First-principles data

baddeleyite-type hafnium dioxide, substitutional technetium impurity at the hafnium site, net spin moment: 1 μB for charge -2, 0 μB for charge -3 | DD-r2SCAN (remark: one charge is never the lowest (negative U); a lower electronic state was found; such values missed their lab check) | lattice relaxation energy in charge state -2, starting from the relaxed structure of charge state -3: 1.59 eV | lattice relaxation energy in charge state -3, starting from the relaxed structure of charge state -2: 1.36 eV